Simulation summary

crystal	space group	method	result
Ag1 Mo1 O6 Ta1	P-31c	r2SCAN	modulus of the oxygen nuclear quadrupole coupling e²Qq/h 1.58 MHz; highest pure quadrupole resonance frequency of oxygen 0.466 MHz
Ag1 As2 Ca1 Cu2	P-3m1	r2SCAN	modulus of the copper nuclear quadrupole coupling e²Qq/h 12.6 MHz; highest pure quadrupole resonance frequency of copper 6.31 MHz; Ag-site V<sub>zz</sub> -0.51 ×10²¹ V/m²; (V<sub>xx</sub> − V<sub>yy</sub>)/V<sub>zz</sub> at the Ag site 0.00; As-site V<sub>zz</sub> -3.09 ×10²¹ V/m²; (V<sub>xx</sub> − V<sub>yy</sub>)/V<sub>zz</sub> at the As site 0.00
P1 Ru1 Zn1	Pnma	r2SCAN	modulus of the zinc nuclear quadrupole coupling e²Qq/h 7.27 MHz; highest pure quadrupole resonance frequency of zinc 2.12 MHz; P-site V<sub>zz</sub> 5.76 ×10²¹ V/m²; (V<sub>xx</sub> − V<sub>yy</sub>)/V<sub>zz</sub> at the P site 0.50
K2 Na1 Sb1	P6<sub>3</sub>/mmc	r²SCAN+rVV10	modulus of the sodium nuclear quadrupole coupling e²Qq/h 4.47 MHz; highest pure quadrupole resonance frequency of sodium 2.24 MHz; Sb-site V<sub>zz</sub> 0.70 ×10²¹ V/m²; (V<sub>xx</sub> − V<sub>yy</sub>)/V<sub>zz</sub> at the Sb site 0.00; modulus of the antimony nuclear quadrupole coupling e²Qq/h 9.20 MHz; highest pure quadrupole resonance frequency of antimony 2.76 MHz